DFT results

At the hybrid DFT (HSE06) level, an aluminum-on-hafnium substitution adjacent to an aluminum-on-hafnium substitution (Al_{Hf}–Al_{Hf}) in m-hafnia (charge -1, spin 1/2, about C1 symmetry, nucleus: O with 1 Al at 1.95 Å and 2 Hf at 2.01 to 2.03 Å, 2.54 Å from the atom with the most spin) (remark: this charge is never the stable one) shows a net p spin on the atom (in its PAW sphere) of 0.029 electrons.
At the hybrid DFT (HSE06) level, a tellurium-on-oxygen substitution (Te_{O}) in α-quartz silica (charge +1, spin 1/2, about C1 symmetry, nucleus: O with 2 Si at 1.60 to 1.62 Å, 3.07 Å from the atom with the most spin) shows a net p spin on the atom (in its PAW sphere) of 0.014 electrons.
According to hybrid DFT (HSE06), Ga on Al's site next to Li on Al's site in wurtzite AlN in P63mc (charge -1, spin 1/2, about Cs symmetry, nucleus: N with 3 Al at 1.88 to 1.89 Å and 1 Ga at 1.97 Å, 2.97 Å from the atom with the most spin) has a net p spin on the atom (in its PAW sphere) of 0.032 electrons.
According to hybrid DFT (HSE06), Ga on Mg's site next to interstitial H in MgO in Fm-3m (charge -1, spin 1/2, about C3v symmetry, nucleus: O with 5 Mg at 2.01 to 2.11 Å and 1 Ga at 2.28 Å, 2.28 Å from the atom with the most spin, mean of 3 alike) (remark: this charge is never the stable one) has a net p spin on the atom (in its PAW sphere) of 0.064 electrons.
At the hybrid DFT (HSE06) level, Ru on Zr's site in monoclinic ZrO2 in P21/c (charge +2, spin 1, about C1 symmetry, nucleus: O with 1 Ru at 2.11 Å, 3 Zr at 2.22 to 2.32 Å and 2 O at 2.38 to 2.40 Å, 2.11 Å from the atom with the most spin) (remark: the ground state is unsure) shows a net p spin on the atom (in its PAW sphere) of -0.042 electrons.
At the hybrid DFT (HSE06) level, a carbon-on-nitrogen substitution adjacent to a sulfur-on-nitrogen substitution (C_{N}–S_{N}) in BN (boron nitride) in F-43m (charge +1, spin 1/2, about Cs symmetry, nucleus: N with 4 B at 1.55 to 1.58 Å, 2.56 Å from the atom with the most spin) shows a net p spin on the atom (in its PAW sphere) of 0.049 electrons.
According to hybrid DFT (HSE06), a fluorine-on-oxygen substitution adjacent to a strontium-on-hafnium substitution (F_{O}–Sr_{Hf}) in ordered Hf0.5Zr0.5O2 in Pc (polar orthorhombic phase, Hf and Zr in alternate (001) planes, charge 0, spin 1/2, on the O site with 2 Hf and 1 Zr at a mean 2.11 Å, about C1 symmetry, nucleus: O with 2 Hf at 2.12 to 2.19 Å, 1 O at 2.26 Å and 1 Zr at 2.26 Å, with the most spin) (remark: this charge is never the stable one; the defect's images may have set the spin's place) has a net p spin on the atom (in its PAW sphere) of 0.434 electrons.
At the hybrid DFT (HSE06) level, a silicon-on-aluminum substitution adjacent to a silicon-on-aluminum substitution (Si_{Al}–Si_{Al}) in theta-aluminum oxide in C2/m (charge +1, spin 1/2, on the Al site with 4 O at a mean 1.77 Å and the Al site with 4 O at a mean 1.77 Å, about Cs symmetry, nucleus: O with 1 Si at 1.71 Å and 3 Al at 2.00 to 2.06 Å, 1.71 Å from the atom with the most spin, mean of 2 alike) (remark: this charge is never the stable one) shows a net p spin on the atom (in its PAW sphere) of 0.031 electrons.
At the hybrid DFT (HSE06) level, a palladium-on-silicon substitution (Pd_{Si}) in beta-silicon nitride (charge -1, spin 3/2, about Cs symmetry, nucleus: N with 3 Si at 1.75 Å, 2.94 Å from the atom with the most spin) (remark: the ground state is unsure) shows a net p spin on the atom (in its PAW sphere) of 0.025 electrons.
According to hybrid DFT (HSE06), N on O's site next to N on O's site in rutile GeO2 in P42/mnm (charge 0, spin 1, about C2h symmetry, nucleus: O with 3 Ge at 1.88 to 1.90 Å, 2.47 Å from the atom with the most spin, mean of 2 alike) has a net p spin on the atom (in its PAW sphere) of 0.001 electrons.
According to hybrid DFT (HSE06), F on O's site next to Fe on Ga's site in β-Ga2O3 in C2/m (charge +1, spin 5/2, on the O site with 3 Ga at a mean 1.91 Å and the Ga site with 6 O at a mean 2.00 Å, about C1 symmetry, nucleus: O with 2 Ga at 1.84 to 1.96 Å and 1 Fe at 1.93 Å, 1.93 Å from the atom with the most spin) has a net p spin on the atom (in its PAW sphere) of 0.118 electrons.
According to hybrid DFT (HSE06), Co on Ti's site in anatase TiO2 in I41/amd (charge +2, spin 3/2, about C1 symmetry, nucleus: O with 1 Co at 1.78 Å and 2 Ti at 2.20 to 2.38 Å, 1.78 Å from the atom with the most spin) (remark: a lower, rearranged state exists) has a net p spin on the atom (in its PAW sphere) of 0.729 electrons.
At the hybrid DFT (HSE06) level, Ca on Y's site next to Ge on Y's site in cubic Y2O3 in Ia-3 (charge +1, spin 1/2, on the Y site with 6 O at a mean 2.28 Å and the Y site with 6 O at a mean 2.28 Å, about C1 symmetry, nucleus: O with 4 Y at 2.20 to 2.36 Å, 2.75 Å from the atom with the most spin) shows a net p spin on the atom (in its PAW sphere) of 0.056 electrons.
At the hybrid DFT (HSE06) level, an indium-on-gallium substitution adjacent to a nitrogen vacancy defect (In_{Ga}–Vac_{N}) in wurtzite gallium nitride in P63mc (charge 0, spin 1/2, about Cs symmetry, nucleus: N with 4 Ga at 1.93 to 1.95 Å, 1.95 Å from the atom with the most spin) shows a net p spin on the atom (in its PAW sphere) of 0.052 electrons.